Computed values

Formula & System & Theory & Remark & Average distance between the defect S atom and 3 neighboring Ge atoms [angstrom] \\
\hline
diamond-cubic Ge & S$_\text{Ge}$ defect, exp. lattice, q = 0, C3v & RPBE & the structure may be metastable in r2SCAN; may depend on the cell's size and k-points & 2.403 \\